First-principles data

rhombohedral graphite (C) by DFT-LDA => computed VBM–CBM gap 0.00 eV [measured: C (diamond, Fd-3m): band gap = 5.45 eV (298 K)]
Hf₅Zn in P4/mmm by DFT-LDA (remark: doubtful: it includes the strain energy of another functional's geometry) => formation energy per atom -0.05 eV/atom
Zn₅HgS₄Se₂ in P3m1 by Stillinger-Weber (force field) => volume per atom 21.7 A^3/atom
AuZnInSe₃ in P1 by r²SCAN0 => computed VBM–CBM gap 0.95 eV
VNbO₅ in P4/nmm, uniaxial strain ε = -0.75% along [100] by vdW-DF3-opt1 => computed minimum direct energy gap 1.382 eV
CrV₂CN₂ in I4/mmm by PBEsol+SOC (remark: not the ground state) => N(E) within ~0.2 eV of E_F 0.820 states/eV per atom, maximum local spin moment 1.237 μ_B, largest absolute orbital contribution to an atom's magnetic moment 0.019 μ_B
NiPd₅Cd₂ in I4/mmm by GGA-PBEsol => volume per atom 15.0 A^3/atom
Ti₆CrNi₅ in Cmmm by MACE-MPA-0 (machine-learned potential) (remark: doubtful: the cell is unstable against strain in DFT) => bulk elastic modulus 137 GPa
C₂H₆Cl₅SeTa in Cmc2₁, (001) in-plane biaxial strain of -2% by HSE06+D3 => computed VBM–CBM gap 3.27 eV
TaNb₅C₃Te₆ in Cm by r²SCAN+D3(BJ) => volume per atom 20.0 A^3/atom
FeRhPtAu₅ in Pmm2 by r²SCAN => D_calc 17.11 g cm⁻³, mean nearest-neighbour distance 2.739 Å, cell length a 3.931 Å, lattice parameter b 4.137 Å, cell parameter along the c axis 7.986 Å, ⟨d⟩ from the Rh site to its 12 NNs 2.810 Å
Cs₄RhO₄ in C2/m by GGA-PBEsol (remark: doubtful) => directional harmonic mean hole mass ⟨1/m_h*⟩⁻¹ 2.388 mₑ
MgV₂S₄ in Imm2, at a pressure of 4 GPa by r²SCAN => θ_D from the mean sound velocity 424.0 K
SrAl₂As₂ in R-3m by SevenNet-l3i5 (machine-learned potential) (remark: without LO-TO splitting) => highest Γ-point phonon frequency 353 cm^-1
C2N2Te3 in Pnma, at 0.5 GPa by DD-RSH-CAM => computed VBM–CBM gap 2.82 eV
Ga₃B₅N₆Sb₂ in Pm by GGA-PBEsol => conventional unit cell angle β 90.56 °
Na3AlF6 in I4/mmm, at 5 GPa by HSE => electron band mass 0.62 mₑ
Sc₄PAsBi₂ in P2/m by DFT-LDA => N(E) within ~0.2 eV of E_F 0.275 states/eV per atom
FeCoPtNi in Pmmm, +1.5% [010] uniaxial strain, lateral dimensions fixed by GGA-PBEsol => N(E) within ~0.2 eV of E_F 0.760 states/eV per atom, Fermi-surface average of v_F 3.596 10⁵ m/s, spin polarisation near the Fermi level -42.77 %, maximum local spin moment 2.868 μ_B, strain energy per atom 2.511 meV atom⁻¹, uniaxial stress (tension positive) 4.657 GPa
BaNbS₃ in Pm-3m, (001) in-plane biaxial strain of +1% by HSE => computed VBM–CBM gap 0.00 eV
Ag₂CuIn in P3m1 by PET-MAD-S 1.6 (machine-learned potential) (remark: without LO-TO splitting) => highest Γ-point phonon frequency 203 cm^-1
C₇H₈S in P2₁, (010) biaxial strain, ε_∥ = +3.6%, ε_⊥ = 0 by EV93 => electron band mass 1.84 mₑ
In₂GaSbN₄ in Amm2 by GGA-PBEsol (remark: without LO-TO splitting) => highest Γ-point phonon frequency 629 cm^-1
moganite (SiO₂), +4.5% shear deformation between [010] and [001] by PET-MAD-S 1.6 (machine-learned potential) => strain energy per atom 1.092 meV atom⁻¹, stress in shear 0.570 GPa